First-principles data

r²SCAN predicts that NaLiY2O4 (C2) has a formation enthalpy of -3.09 eV atom⁻¹. r²SCAN gives caesium aluminate (No. 227) (remark: without LO-TO splitting) a highest Γ-point phonon frequency of 898 1/cm.